{"compound": "clean (-111) face of HfO2 in the monoclinic phase", "system": "S atom (bonded to 2 C, and to Hf of the surface) of intact adsorbed thiophene, at a coverage of 0.76/nm²", "method": "PBEsol ΔSCF on r2SCAN+rVV10 geometries", "remark": "its lab check passed, but had no case like this", "E_B(S 2p3/2) (adsorbate-free surface E_vac = 0, calibrated to one experimental line) [eV]": 169.69}
{"compound": "As-terminated In0.5Ga0.5As(001)/Al2O3 heterostructure", "system": "added S atom (bonded to 1 Ga at 2.28 Å and 1 In at 2.46 Å with an angle of 110°; 1.0 Å into the In0.5Ga0.5As from the interface) at an As dangling bond (backed by one As, one Ga and one In) with S in place of the As (charge -2; 1.0 Å into the In0.5Ga0.5As from the interface) in a stack", "method": "PBEsol ΔSCF on HSE06 geometries", "remark": "atoms' shifts narrowly missed their lab check; one small model of the interface; the alloy is an ordered stand-in; includes a wider rearrangement of the stack", "sulfur 2p3/2 core-electron binding energy (ref. In0.5Ga0.5As VBM, single-line experimental calibration) [eV]": 160.57}
{"compound": "clean NiSi(010) (Pnma setting, b the shortest axis)", "system": "S atom (bonded to 4 F, and to 2 Si of the surface) of intact adsorbed SF4, at a coverage of 0.89/nm²", "method": "PBEsol ΔSCF on r2SCAN+rVV10 geometries", "remark": "its lab check passed, but had no case like this; the thin slab distorts; the surface is metastable, as it has a lower form; at best metastable, as a reacted form is lower", "E_B(S 2p3/2) (E_F = 0, calibrated to one experimental line) [eV]": 166.74}
{"compound": "zinc-blende ZnS(110), with one H2S for each top Zn, a third of them split into SH and H", "system": "surface S atom (bonded to 2 H; donating an H bond to S; 1.6 Å above the adsorbate-free surface's top heavy atom) beside reacted aniline (bonded to the surface, from which H2S came loose), coverage 0.82 per nm²", "method": "r2SCAN ΔSCF on r2SCAN+rVV10 geometries", "remark": "its lab check passed, but had no case like this; the surface is metastable, as it has a lower form; other products may be lower", "E_B(S 2p3/2) (adsorbate-free surface E_vac = 0, calibrated to one experimental line) [eV]": 168.24, "S 2p3/2 core-level shift with respect to the substrate line [eV]": 1.87, "S 2p3/2 CLS in the initial-state approximation, relative to the substrate peak [eV]": 0.20, "ΔBE_final(S 2p3/2) vs. substrate peak [eV]": 1.67}
{"compound": "bilayer of a-Al2O3 on top of a-InGaZn4O7", "system": "added S atom (bonded to 3 O at 1.47 to 1.59 Å; 0.9 Å into the amorphous Al2O3 from the interface) at an O vacancy with added S (charge +6; 0.9 Å into the amorphous Al2O3 from the interface) in a stack", "method": "HSE06 ΔSCF", "remark": "atoms' shifts narrowly missed their lab check; one small model of the interface; includes a wider rearrangement of the stack; an unsure alignment; atoms move off their sites; the passivant doesn't stay bonded at the defect", "core-level S 2p3/2 binding energy (on a scale that puts the mean O 1s line of the amorphous Al2O3 at 531 eV, calibrated to one measured line of each element) [eV]": 169.40}
{"compound": "pristine cobalt (0001) substrate", "system": "S atom (in F2S; bonded to 2 F, and to 3 Co of the surface) of reacted SF4 (split into F2S (on Co) and 2 × F (on Co)), at a coverage of 1.19/nm²", "method": "r2SCAN ΔSCF on r2SCAN+rVV10 geometries", "remark": "its lab check passed, but had no case like this; other products may be lower", "E_B(S 2p3/2) (E_F = 0, calibrated to one experimental line) [eV]": 164.56}
{"compound": "bare Ge(100) slab with p(2×2) dimer buckling", "system": "S atom (bonded to 2 H, and to Ge of the surface) of intact adsorbed H2S, at a coverage of 0.78/nm²", "method": "r2SCAN ΔSCF on r2SCAN+rVV10 geometries", "remark": "its lab check passed, but had no case like this; less sure, as electrons probably drifted into a level that the hole pulls down", "E_B(S 2p3/2) (adsorbate-free surface E_vac = 0, calibrated to one experimental line) [eV]": 169.24}
{"compound": "(1-102) face of alpha-phase Al2O3, hydroxylated to 4.1 terminally bound and 4.1 bridge-bonded OH per nm²", "system": "S atom (in C2H5S; bonded to C, and to Al of the surface; accepting 2 H bonds from O) of reacted EtSH (split into C2H5S (on Al) and H (on O)), at a coverage of 0.82/nm²", "method": "r2SCAN ΔSCF on r2SCAN+rVV10 geometries", "remark": "its lab check passed, but had no case like this; other products may be lower", "E_B(S 2p3/2) (adsorbate-free surface E_vac = 0, calibrated to one experimental line) [eV]": 166.78}